Calculated properties

## amorphous Zr–Hf–Si–Al–O–N (20.5 at.% Zr, 11.9 at.% Hf, 2.6 at.% Si, 2.2 at.% Al, 41.4 at.% O and 21.3 at.% N)
r²SCAN+rVV10 results
remark: a learned potential made the glass
mass density (ρ): 6.756 g/cm^3
Young's modulus: 160 GPa
mean coordination of the cations: 5.94
average bond distance: 2.112 Å
formation energy per atom: -2.89 eV per atom

## amorphous In–Sn–O (28.1 at.% In, 9.9 at.% Sn and 62 at.% O)
r²SCAN+rVV10 results
remark: a learned potential made the glass
mass density (ρ): 6.798 g/cm^3
Young's modulus: 108 GPa
mean coordination of the cations: 5.71
average bond distance: 2.137 Å
formation energy per atom: -1.77 eV per atom

## amorphous As33Sb32Te35
r²SCAN+rVV10 results
remark: a learned potential made the glass
mass density (ρ): 5.670 g/cm^3
Young's modulus: 24.4 GPa
mean coordination number: 2.78
average bond distance: 2.745 Å
formation energy per atom: 0.0660 eV per atom

## amorphous Nb–Hf–Al–O (14.7 at.% Nb, 14.1 at.% Hf, 2.5 at.% Al and 68.7 at.% O)
r²SCAN+rVV10 results
remark: a learned potential made the glass
mass density (ρ): 6.585 g/cm^3
Young's modulus: 116 GPa
mean coordination of the cations: 6.03
average bond distance: 2.031 Å
formation energy per atom: -3.25 eV per atom

## amorphous In–Zn–Ga–O (16.3 at.% In, 14.6 at.% Zn, 12 at.% Ga and 57.1 at.% O)
r²SCAN+rVV10 results
remark: a learned potential made the glass
mass density (ρ): 6.105 g/cm^3
Young's modulus: 100 GPa
mean coordination of the cations: 4.85
average bond distance: 2.041 Å
formation energy per atom: -1.78 eV per atom

## amorphous Ca–Si–Al–O–N (17.6 at.% Ca, 16.7 at.% Si, 9.7 at.% Al, 37.6 at.% O and 18.5 at.% N)
r²SCAN+rVV10 results
remark: a learned potential made the glass
mass density (ρ): 2.914 g/cm^3
Young's modulus: 107 GPa
mean coordination of the cations: 4.85
average bond distance: 2.079 Å
formation energy per atom: -2.56 eV per atom

## amorphous Hf35Al34Ta31 oxide
r²SCAN+rVV10 results
remark: a learned potential made the glass
mass density (ρ): 7.293 g/cm^3
Young's modulus: 138 GPa
mean coordination of the cations: 5.65
average bond distance: 1.988 Å
formation energy per atom: -3.32 eV per atom

## amorphous Hf–Ga–O (23 at.% Hf, 12.4 at.% Ga and 64.6 at.% O)
r²SCAN+rVV10 results
remark: a learned potential made the glass
mass density (ρ): 8.218 g/cm^3
Young's modulus: 140 GPa
mean coordination of the cations: 5.85
average bond distance: 2.054 Å
formation energy per atom: -3.18 eV per atom

## amorphous Zn–Ga–Sn–O (24.2 at.% Zn, 11.3 at.% Ga, 7.8 at.% Sn and 56.7 at.% O)
r²SCAN+rVV10 results
remark: a learned potential made the glass
mass density (ρ): 5.859 g/cm^3
Young's modulus: 109 GPa
mean coordination of the cations: 4.75
average bond distance: 1.993 Å
formation energy per atom: -1.74 eV per atom

## amorphous Ta–Zr–Y–Sc–O (12 at.% Ta, 9.3 at.% Zr, 6.7 at.% Y, 5.3 at.% Sc and 66.7 at.% O)
r²SCAN+rVV10 results
remark: a learned potential made the glass
mass density (ρ): 6.358 g/cm^3
Young's modulus: 123 GPa
mean coordination of the cations: 6.29
average bond distance: 2.118 Å
formation energy per atom: -3.49 eV per atom

## amorphous Si75Al10Ti9B6 oxide
r²SCAN+rVV10 results
remark: a learned potential made the glass
mass density (ρ): 2.318 g/cm^3
Young's modulus: 57.8 GPa
mean coordination of the cations: 3.99
average bond distance: 1.642 Å
formation energy per atom: -2.96 eV per atom

## amorphous FeCoTa (atomic ratio Fe:Co:Ta = 62:20:18)
r2SCAN results
remark: a learned potential made the glass
mass density (ρ): 10.25 g/cm^3
average bond distance: 2.638 Å
formation energy per atom: 0.0839 eV per atom

## amorphous Sn–In–Zr–W–O (13 at.% Sn, 10.3 at.% In, 8.6 at.% Zr, 2.4 at.% W and 65.8 at.% O)
r²SCAN+rVV10 results
remark: a learned potential made the glass
mass density (ρ): 6.454 g/cm^3
Young's modulus: 114 GPa
mean coordination of the cations: 5.96
average bond distance: 2.101 Å
formation energy per atom: -2.28 eV per atom

## amorphous Al–Zn–Si–La–O (20.9 at.% Al, 8 at.% Zn, 7.2 at.% Si, 4 at.% La and 59.8 at.% O)
r²SCAN+rVV10 results
remark: a learned potential made the glass
mass density (ρ): 3.792 g/cm^3
Young's modulus: 106 GPa
mean coordination of the cations: 4.61
average bond distance: 1.925 Å
formation energy per atom: -2.97 eV per atom

## amorphous In–Ga–Si–O (19.5 at.% In, 10.3 at.% Ga, 8.4 at.% Si and 61.7 at.% O)
r²SCAN+rVV10 results
remark: a learned potential made the glass
mass density (ρ): 5.392 g/cm^3
Young's modulus: 94.3 GPa
mean coordination of the cations: 4.94
average bond distance: 1.993 Å
formation energy per atom: -2.13 eV per atom

## amorphous Sn–Zn–W–O (16.2 at.% Sn, 12.3 at.% Zn, 6.7 at.% W and 64.8 at.% O)
r²SCAN+rVV10 results
remark: a learned potential made the glass
mass density (ρ): 6.449 g/cm^3
Young's modulus: 93.9 GPa
mean coordination of the cations: 5.30
average bond distance: 2.006 Å
formation energy per atom: -1.83 eV per atom

## amorphous Sn–In–Zn–O (16.4 at.% Sn, 11.3 at.% In, 11.3 at.% Zn and 61 at.% O)
r²SCAN+rVV10 results
remark: a learned potential made the glass
mass density (ρ): 6.488 g/cm^3
Young's modulus: 115 GPa
mean coordination of the cations: 5.39
average bond distance: 2.077 Å
formation energy per atom: -1.73 eV per atom

## amorphous Zr–Hf–O (31.7 at.% Zr, 1.7 at.% Hf and 66.7 at.% O)
r²SCAN+rVV10 results
remark: a learned potential made the glass
mass density (ρ): 5.750 g/cm^3
Young's modulus: 143 GPa
mean coordination of the cations: 6.60
average bond distance: 2.133 Å
formation energy per atom: -3.66 eV per atom

## amorphous CoNbB (atomic ratio Co:Nb:B = 79:9:12)
r2SCAN results
remark: a learned potential made the glass
mass density (ρ): 8.590 g/cm^3
mean coordination number: 12.2
average bond distance: 2.481 Å
formation energy per atom: 0.0550 eV per atom

## amorphous Co47Fe23Ta17B13
r2SCAN results
remark: a learned potential made the glass
mass density (ρ): 10.44 g/cm^3
mean coordination number: 12.2
average bond distance: 2.534 Å
formation energy per atom: 0.0225 eV per atom

## amorphous Si–Ca–O–N (34.8 at.% Si, 8.2 at.% Ca, 15.4 at.% O and 41.6 at.% N)
r²SCAN+rVV10 results
remark: a learned potential made the glass
mass density (ρ): 2.963 g/cm^3
Young's modulus: 172 GPa
mean coordination of the cations: 4.47
average bond distance: 1.936 Å
formation energy per atom: -1.66 eV per atom

## amorphous FeScB (atomic ratio Fe:Sc:B = 73:13:14)
r2SCAN results
remark: a learned potential made the glass
mass density (ρ): 6.463 g/cm^3
mean coordination number: 12.1
average bond distance: 2.584 Å
formation energy per atom: 0.0248 eV per atom

## amorphous Si–Y–Al–O–N (29.7 at.% Si, 6.9 at.% Y, 1.9 at.% Al, 38.7 at.% O and 22.7 at.% N)
a learned potential results
mass density (ρ): 3.192 g/cm^3
total atom concentration: 78.75 atoms/nm³
average cation CN: 4.458

## amorphous GeSiS (atomic ratio Ge:Si:S = 9:9:82)
a learned potential results
mass density (ρ): 2.017 g/cm^3
total atom concentration: 34.36 atoms/nm³
mean coordination number: 2.365

## amorphous Si71Ge21Al8 oxide
r²SCAN+rVV10 results
remark: a learned potential made the glass
mass density (ρ): 2.606 g/cm^3
Young's modulus: 66.1 GPa
mean coordination of the cations: 4.00
average bond distance: 1.656 Å
formation energy per atom: -2.70 eV per atom

## amorphous AsSeS (atomic ratio As:Se:S = 24:40:36)
r²SCAN+rVV10 results
remark: a learned potential made the glass
mass density (ρ): 3.528 g/cm^3
Young's modulus: 11.5 GPa
mean coordination number: 2.24
average bond distance: 2.308 Å
formation energy per atom: 0.0148 eV per atom

## amorphous Sn–Ga–Zn–O (19.9 at.% Sn, 13.2 at.% Ga, 3.7 at.% Zn and 63.2 at.% O)
r²SCAN+rVV10 results
remark: a learned potential made the glass
mass density (ρ): 6.118 g/cm^3
Young's modulus: 131 GPa
mean coordination of the cations: 5.33
average bond distance: 2.009 Å
formation energy per atom: -1.82 eV per atom

## amorphous AgSiSe (atomic ratio Ag:Si:Se = 9:25:66)
r²SCAN+rVV10 results
remark: a learned potential made the glass
mass density (ρ): 4.159 g/cm^3
Young's modulus: 22.0 GPa
mean coordination number: 2.90
average bond distance: 2.400 Å
formation energy per atom: -0.281 eV per atom

## amorphous Hf89Ta11 oxide
r²SCAN+rVV10 results
remark: a learned potential made the glass
mass density (ρ): 9.351 g/cm^3
Young's modulus: 143 GPa
mean coordination of the cations: 6.41
average bond distance: 2.097 Å
formation energy per atom: -3.64 eV per atom

## amorphous Zn40B39Si21 oxide
r²SCAN+rVV10 results
remark: a learned potential made the glass
mass density (ρ): 3.308 g/cm^3
Young's modulus: 58.3 GPa
mean coordination of the cations: 3.74
average bond distance: 1.705 Å
formation energy per atom: -2.31 eV per atom

## amorphous As22Se78
a learned potential results
mass density (ρ): 4.180 g/cm^3
total atom concentration: 32.24 atoms/nm³
mean coordination number: 2.223

## amorphous Si50B34Ba16 oxide
r²SCAN+rVV10 results
remark: a learned potential made the glass
mass density (ρ): 2.919 g/cm^3
Young's modulus: 49.6 GPa
mean coordination of the cations: 4.25
average bond distance: 1.902 Å
formation energy per atom: -2.90 eV per atom